Simulation summary

formula & symmetry & functional & electronic DOS at the Fermi energy [per eV per atom] \\
\hline
TiFe$_4$Ga$_3$ & Pmmm & r²SCAN & 0.46 \\